{"compound": "aqueous [Y(C2O4)2(H2O)4]⁻", "system": "dodecahedral, singlet, ligand bound by 4 carboxyl O; ligand, in any protonation state: oxalate", "method": "ωB97M-V/SMD//B3LYP-D4 with no outer waters", "IAO net charge q(Y) [e]": 1.39, "mean intrinsic atomic orbital charge per oxalate ligand [e]": -1.51, "average IAO charge per water ligand [e]": 0.16, "intrinsic atomic orbital (IAO) charge of the most positive hydrogen [e]": 0.432}